We ran r2SCAN+rVV10 on beryllium-doped ZrO2 in the polar Pca2_1 phase, Be on 9.38% of cation sites with compensating V_O on 4.69% of O sites (stress-free, one quasi-random Zr29Be3O61 cell) (remark: a more distorted form of the stress-free polar phase is lower) and found that its tr(ε^S)/3 (static, relative) is 22.9, its εaa(0) at fixed strain, a being the long axis is 20.8, its ε22(0), electronic plus ionic, at fixed strain is 22.3 and its static dielectric constant along the polar c axis at fixed strain is 25.5.
We ran GGA-PBEsol on Zr-doped Pca21 HfO2, 50% of cation sites, with (010)-layered dopants occupying adjacent cation planes in sequence (stress-free, Hf16Zr16O64 cell) and found that its tr(ε^S)/3 (static, relative) is 24.3, its εaa(0) at fixed strain, a being the long axis is 21.3, its ε22(0), electronic plus ionic, at fixed strain is 26.8 and its static dielectric constant along the polar c axis at fixed strain is 24.8.
When a rutile cell of 8 TiO2 formula units in which 1 Al and 1 Sb occupy Ti sites (lowest arrangement found, stress-free, space group Cm, the ideal rutile cell's axes a ≤ b, single domain at 0 K and fixed strain) is calculated with GGA-PBEsol (remark: the same calculation in r2SCAN+rVV10 missed its lab check; functionals disagree on whether it's polar; the cell is polar, so this may be a frozen ferroelectric's response; undoped rutile TiO2 comes out much too soft), the average static dielectric constant is 163, the εa(0) is 157, the static dielectric constant along b is 157 and the c-axis static dielectric constant is 176.
We ran HSE06 hybrid DFT on polar orthorhombic (Pca21) ZrO2 with Sn on 18.8% of the cation sites (stress-free, one quasi-random Zr26Sn6O64 cell) and found that its tr(ε^S)/3 (static, relative) is 24.9, its εaa(0) at fixed strain, a being the long axis is 18.5, its ε22(0), electronic plus ionic, at fixed strain is 26.3 and its static dielectric constant along the polar c axis at fixed strain is 29.9.
We ran DFT-LDA on (La, Mo) co-doped monoclinic HfO2 (P21/c) with 6.25% La and 3.12% Mo on the cation sites (stress-free, one quasi-random Hf29La2MoO64 cell) and found that its tr(ε^S)/3 (static, relative) is 19.0, its smallest principal component of the clamped static dielectric tensor is 15.2, its intermediate principal static dielectric constant at constant strain is 19.8 and its largest principal static εr at constant strain is 22.0.
We ran DFT-LDA on polar orthorhombic (Pca21) Hf0.5Zr0.5O2 with Sc on 12.5% of the cation sites and compensating vacancies on 3.12% of the O sites ((001) film at +2% biaxial strain, one quasi-random Hf14Zr14Sc4O62 cell) (remark: not checked against measurements) and found that its tr(ε^S)/3 (static, relative) is 27.9, its static dielectric constant normal to the film at fixed strain is 34.4, its average high-frequency dielectric constant ε∞ is 5.22, its εaa(0) at fixed strain, a being the long axis is 21.3, its ε22(0), electronic plus ionic, at fixed strain is 27.9 and its static dielectric constant along the polar c axis at fixed strain is 34.4.
When monoclinic Hf0.5Zr0.5O2, space group P21/c, doped with lanthanum (6.25% of cation sites) and containing 1.56% compensating oxygen vacancies (clamped to the polar phase's (001) plane at 0% biaxial strain, in its own lowest orientation, one quasi-random Hf15Zr15La2O63 cell) is calculated with GGA-PBEsol (remark: not checked against measurements), the tr(ε^S)/3 (static, relative) is 20.1, the clamped out-of-plane static dielectric constant with the long axis normal to the film and the 2-fold axis in-plane is 17.0, the average high-frequency dielectric constant ε∞ is 5.14, the smallest principal component of the clamped static dielectric tensor is 16.7, the intermediate principal static dielectric constant at constant strain is 21.5 and the largest principal static εr at constant strain is 22.2.
When tetragonal (P42/nmc) HfO2:Sr with Sr at a cation-site fraction of 6.25% and compensating V_O at an O-site fraction of 3.12% (stress-free, one quasi-random Hf30Sr2O62 cell) is calculated with DFT-LDA (remark: the same calculation in r2SCAN+rVV10 missed its lab check; the tetragonal cell is distorted, and is tetragonal only on average; linear only in small fields), the tr(ε^S)/3 (static, relative) is 35.3, the smallest principal component of the clamped static dielectric tensor is 26.9, the intermediate principal static dielectric constant at constant strain is 32.5 and the largest principal static εr at constant strain is 46.5.
When (La, Nb) co-doped monoclinic ZrO2 (P21/c) with 6.25% La and 6.25% Nb on the cation sites (stress-free, one quasi-random Zr28La2Nb2O64 cell) is calculated with DFT-LDA, the tr(ε^S)/3 (static, relative) is 21.2, the smallest principal component of the clamped static dielectric tensor is 17.0, the intermediate principal static dielectric constant at constant strain is 22.3 and the largest principal static εr at constant strain is 24.3.
When monoclinic HfO2, space group P21/c, doped with magnesium (3.12% of cation sites) and containing 1.56% compensating oxygen vacancies (clamped to the polar phase's (111) plane at 0% biaxial strain, in its own lowest orientation, one quasi-random Hf31MgO63 cell) is calculated with r2SCAN+rVV10 (remark: not checked against measurements; the monoclinic phase is strongly distorted), the tr(ε^S)/3 (static, relative) is 25.4, the strain-clamped static permittivity along the film normal, long axis at ~55° and twofold axis at ~55° to the normal, normal within its acute angle is 20.3, the average high-frequency dielectric constant ε∞ is 4.49, the smallest principal component of the clamped static dielectric tensor is 15.2, the intermediate principal static dielectric constant at constant strain is 21.8 and the largest principal static εr at constant strain is 39.4.
We ran HSE06 hybrid DFT on P21/c Hf0.5Zr0.5O2 co-doped with 3.12% La and 3.12% Sc on the cation sublattice, charge-compensated by vacancies on 1.56% of O sites (stress-free, one quasi-random Hf15Zr15LaScO63 cell) and found that its tr(ε^S)/3 (static, relative) is 18.6, its smallest principal component of the clamped static dielectric tensor is 16.0, its intermediate principal static dielectric constant at constant strain is 19.3 and its largest principal static εr at constant strain is 20.4.
When erbium-doped ZrO2 in the polar Pca2_1 phase, Er on 6.25% of cation sites with compensating V_O on 1.56% of O sites ((111) film at -2% biaxial strain, one quasi-random Zr30Er2O63 cell) is calculated with DFT-LDA (remark: not checked against measurements), the tr(ε^S)/3 (static, relative) is 24.4, the static dielectric constant normal to the film at fixed strain is 24.6, the average high-frequency dielectric constant ε∞ is 5.42, the εaa(0) at fixed strain, a being the long axis is 20.1, the ε22(0), electronic plus ionic, at fixed strain is 24.9 and the static dielectric constant along the polar c axis at fixed strain is 28.2.
We ran r2SCAN+rVV10 on polar orthorhombic (Pca21) HfO2 with Ti on 6.25% of the cation sites ((001) film at +2% biaxial strain, one quasi-random Hf30Ti2O64 cell) (remark: not checked against measurements) and found that its tr(ε^S)/3 (static, relative) is 25.4, its static dielectric constant normal to the film at fixed strain is 26.1, its average high-frequency dielectric constant ε∞ is 4.83, its εaa(0) at fixed strain, a being the long axis is 21.1, its ε22(0), electronic plus ionic, at fixed strain is 29.1 and its static dielectric constant along the polar c axis at fixed strain is 26.1.
We ran r2SCAN+rVV10 on Zr-doped monoclinic HfO2 (P21/c) with 25% of cation sites substituted (stress-free, one quasi-random Hf24Zr8O64 cell) and found that its tr(ε^S)/3 (static, relative) is 17.9, its smallest principal component of the clamped static dielectric tensor is 14.6, its intermediate principal static dielectric constant at constant strain is 18.6 and its largest principal static εr at constant strain is 20.4.
We ran r2SCAN meta-GGA on Hf0.75Zr0.25O2, tetragonal, S.G. P42/nmc (stress-free, one quasi-random Hf24Zr8O64 cell) (remark: the same calculation in r2SCAN+rVV10 missed its lab check; functionals disagree widely) and found that its tr(ε^S)/3 (static, relative) is 96.3, its smallest principal component of the clamped static dielectric tensor is 17.1, its intermediate principal static dielectric constant at constant strain is 132.1 and its largest principal static εr at constant strain is 139.7.
We ran r2SCAN+rVV10 on scandium-doped Hf0.5Zr0.5O2 in the polar Pca2_1 phase, Sc on 12.5% of cation sites with compensating V_O on 3.12% of O sites (stress-free, one quasi-random Hf14Zr14Sc4O62 cell) and found that its tr(ε^S)/3 (static, relative) is 28.8, its εaa(0) at fixed strain, a being the long axis is 20.3, its ε22(0), electronic plus ionic, at fixed strain is 25.1 and its static dielectric constant along the polar c axis at fixed strain is 41.0.